Calculated properties

We ran MACE-MPA-0+D3(BJ) (machine-learned potential) on MgZnO2 (space group P-4m2) and found that its volume per atom is 12.0 Å^3/atom.
We ran PET-OMat-S+D3(BJ) (machine-learned potential) on a freestanding sheet of AsSbSe2Te (remark: without LO-TO splitting) and found that its highest-frequency Γ mode without LO–TO splitting is 212 1/cm.
We ran PBE on LaTaO4 (space group Cmc21) and found that its formation energy is -3.26 eV per atom.
When Ga2BP3 (space group Imm2) ((001)-plane biaxial strain: -3%) is calculated with PBEsol (remark: without LO-TO splitting), the highest-frequency Γ mode without LO–TO splitting is 722 1/cm.
We ran PBE+D3 on Ge3N4 (space group I-43d) and found that its theoretical E_g^dir is 1.944 eV.
When Sc2GaN3 (space group P-3m1) (+1% (0001) biaxial strain, out-of-plane dimension fixed) is calculated with PET-OMAD-S (machine-learned potential), the strain-induced change in total energy is 3.291 meV per atom and the mean in-plane normal stress in the tension-positive convention is 4.866 GPa.
When LiPd (space group P-6m2) is calculated with PBEsol, the formation energy is -0.40 eV per atom.
We ran PBEsol on Ga2Al2B3As7 (space group I-4m2) (at 5 gigapascals) and found that its volume per atom is 17.7 Å^3/atom.